formula  case  method  remark  result
amorphous Al$_{2}$O$_{3}$ with 7.2×10¹⁴ OH/cm²  reaction MoO2Br2 → MoO2Br* + Br*, cell footprint 1.11 nm², gas pressure set to 10 Pa  transition-state theory on r2SCAN+rVV10  this method missed its lab check on sticking probabilities; includes a surface proton's move; one patch of a glass that a learned potential made; other bonds change too; the slab has a lower form; with estimated vibrations  log₁₀ of the Arrhenius prefactor for the surface reaction starting from the adsorbed state, in s⁻¹, at 250 °C 13.3; log10(k/s⁻¹) from the adsorbed state at 250 °C 1.9
H-passivated Si(110) with a single H bonded to every outermost Si atom  reaction SnCl4 → SnCl3* + Cl* (opening one of the surface's Si-Si bonds), cell footprint 1.25 nm², gas pressure set to 10 Pa  transition-state theory on r2SCAN+rVV10  this method missed its lab check on sticking probabilities; a lower path may exist; with estimated vibrations  log₁₀ of the Arrhenius prefactor for the surface reaction starting from the adsorbed state, in s⁻¹, at 250 °C 12.1; log10(k/s⁻¹) from the adsorbed state at 250 °C -9.0
pristine Ru(0001)  reaction [C5H14NSi]* + HfCp(NMe2)3 → NMe2* + [C5H14NSi]Hf(C5H5)(NMe2)2* (HfCp(NMe2)3 = (cyclopentadienyl)tris(dimethylamido)hafnium) at a full inhibitor layer of (dimethylamino)trimethylsilane (bound by SiMe3(NMe2) → SiC5H14N* + ½ H2; 1.9 per nm²), cell footprint 1.57 nm², gas pressure set to 10 Pa  transition-state theory on r2SCAN+rVV10  not checked against measurements; from a constrained structure, not a true saddle; with estimated vibrations  log₁₀ of the Arrhenius prefactor for the surface reaction starting from the adsorbed state, in s⁻¹, at 250 °C 8.4; log10(k/s⁻¹) from the adsorbed state at 250 °C -15.6
bare C54 TiSi$_{2}$(001) surface  reaction Hacac → C5H7O2* + H* (by C-H scission, with further changes of bonds; Hacac = acetylacetone (enol)), cell footprint 1.57 nm², gas pressure set to 10 Pa  transition-state theory on r2SCAN+rVV10  this method missed its lab check on sticking probabilities; the slab has a lower form; with estimated vibrations  log₁₀ of the Arrhenius prefactor for the surface reaction starting from the adsorbed state, in s⁻¹, at 250 °C 12.0; log10(k/s⁻¹) from the adsorbed state at 250 °C -0.8
pristine W(110)  reaction Mo(cht)(CO)3 → C10H7MoO3* + H* (by C-H scission; Mo(cht)(CO)3 = tricarbonyl(cycloheptatriene)molybdenum) at a full inhibitor layer of acetic acid (bound by AcOH → C2H3O2* + ½ H2; 7.4 per nm²), less one molecule per cell,, cell footprint 1.48 nm², gas pressure set to 10 Pa  transition-state theory on r2SCAN+rVV10  not checked against measurements; a lower path may exist; with estimated vibrations  log₁₀ of the Arrhenius prefactor for the surface reaction starting from the adsorbed state, in s⁻¹, at 250 °C 9.4; log10(k/s⁻¹) from the adsorbed state at 250 °C -18.5
pristine Mo(110)  reaction MoO2Br2 → MoO2Br2* (between the inhibitors) at a full inhibitor layer of bis(dimethylamino)dimethylsilane (bound by SiMe2(NMe2)2 → SiC6H17N2* + ½ H2; 2.0 per nm²), cell footprint 1.54 nm², gas pressure set to 10 Pa  transition-state theory on r2SCAN+rVV10  not checked against measurements; from a constrained structure, not a true saddle; the adsorbed precursor is ionized, so this holds only at about one per cell; the inhibitors move aside, over an unknown barrier; the top may be a constrained point on the way into the layer; with estimated vibrations  log₁₀ of the Arrhenius prefactor for the surface reaction starting from the adsorbed state, in s⁻¹, at 400 °C 12.4; log10(k/s⁻¹) from the adsorbed state at 400 °C 11.1
pristine Cu(111)  reaction [C8H17S]* + Hf(NMe2)4 → NMe2* + [C8H17S]Hf(NMe2)3 (Hf(NMe2)4 = tetrakis(dimethylamido)hafnium) at a full inhibitor layer of 1-octanethiol (bound by OctSH → C8H17S* + ½ H2; 6.1 per nm²), cell footprint 1.48 nm², gas pressure set to 10 Pa  transition-state theory on r2SCAN+rVV10  not checked against measurements; a surface atom is drawn up, over an unknown barrier; an inhibitor lifts off the surface, over an unknown barrier; from a constrained structure, not a true saddle; with estimated vibrations  log₁₀ of the Arrhenius prefactor for the surface reaction starting from the adsorbed state, in s⁻¹, at 250 °C 9.9; log10(k/s⁻¹) from the adsorbed state at 250 °C -31.6
amorphous SiO2 with 4.1 OH per nm²  reaction [C4H12NSi]* + Ru(C6H6)(chd) → [C4H12NSi]Ru(C6H6)* + chd (Ru(C6H6)(chd) = (benzene)(1,3-cyclohexadiene)ruthenium) at a full inhibitor layer of bis(dimethylamino)dimethylsilane (bound by SiMe2(NMe2)2 + H* → SiC4H12N* + C2H7N; 2.1 per nm²), 1.45 nm² cell, gas at 10 Pa  transition-state theory on r2SCAN+rVV10  not checked against measurements; from a constrained structure, not a true saddle; one patch of a glass that a learned potential made; the slab has a lower form; the true top may be higher; with estimated vibrations  log₁₀ of the Arrhenius prefactor for the surface reaction starting from the adsorbed state, in s⁻¹, at 250 °C 12.5; log10(k/s⁻¹) from the adsorbed state at 250 °C -18.6
amorphous TiO2 with 4.1 OH per nm²  reaction BuSH → SBu* + H* (by S-H scission; BuSH = butanethiol), 1.46 nm² cell, gas at 10 Pa  transition-state theory on r2SCAN+rVV10  this method missed its lab check on sticking probabilities; one patch of a glass that a learned potential made; with estimated vibrations  log₁₀ of the Arrhenius prefactor for the surface reaction starting from the adsorbed state, in s⁻¹, at 250 °C 11.8; log10(k/s⁻¹) from the adsorbed state at 250 °C 9.3
a-Ta$_{2}$O$_{5}$ (4.7 OH/nm²) after the reaction O-H* + Ru(tmm)(CO)$_{3}$ → O-Ru(CO)$_{3}$(tmm·H)*  reaction Ru(CO)3(tmm·H)* + H2 → Ru(CO)2(tmm·H)(H2)* + CO, cell footprint 1.27 nm², gas pressure set to 10 Pa  transition-state theory on r2SCAN+rVV10  not checked against measurements; a lower path may exist; one patch of a glass that a learned potential made; the slab has a lower form; with estimated vibrations  log₁₀ of the Arrhenius prefactor for the surface reaction starting from the adsorbed state, in s⁻¹, at 250 °C 11.3; log10(k/s⁻¹) from the adsorbed state at 250 °C -1.9
amorphous Si$_{3}$N$_{4}$, surface groups: 4.3 NH$_{2}$/nm² + 4.3 NH/nm²  reaction N-H* + HfI4 → N-HfI3* + HI at a full inhibitor layer of acetylacetone (enol) (bound by Hacac + NH2* → C5H7O2* + NH3; 3.4 per nm²), cell footprint 1.16 nm², gas pressure set to 10 Pa  transition-state theory on r2SCAN+rVV10  not checked against measurements; from a constrained structure, not a true saddle; its edge-sharing tetrahedra may be unusually reactive; one patch of a glass that a learned potential made; other bonds change too; the slab has a lower form; with estimated vibrations  log₁₀ of the Arrhenius prefactor for the surface reaction starting from the adsorbed state, in s⁻¹, at 250 °C 13.1; log10(k/s⁻¹) from the adsorbed state at 250 °C -43.0
clean TiN (100) facet  reaction RuCp2 → C10H9Ru* + H* (by C-H scission, with the H going to the surface's N; RuCp2 = bis(cyclopentadienyl)ruthenium) at a full inhibitor layer of trimethoxy(propyl)silane (bound by Si(nPr)(OMe)3 → SiC5H13O2* + CH3O*; 1.7 per nm²), less one molecule per cell,, cell footprint 1.78 nm², gas pressure set to 10 Pa  transition-state theory on r2SCAN+rVV10  not checked against measurements; with estimated vibrations  log₁₀ of the Arrhenius prefactor for the surface reaction starting from the adsorbed state, in s⁻¹, at 250 °C 12.8; log10(k/s⁻¹) from the adsorbed state at 250 °C 4.0
amorphous HfO$_{2}$ with 6.7×10¹⁴ OH/cm²  reaction SiMe3Cl → SiMe3* + Cl* (SiMe3Cl = chlorotrimethylsilane), cell footprint 1.19 nm², gas pressure set to 10 Pa  transition-state theory on r2SCAN+rVV10  this method missed its lab check on sticking probabilities; a lower path may exist; one patch of a glass that a learned potential made; with estimated vibrations  log₁₀ of the Arrhenius prefactor for the surface reaction starting from the adsorbed state, in s⁻¹, at 250 °C 11.2; log10(k/s⁻¹) from the adsorbed state at 250 °C 2.2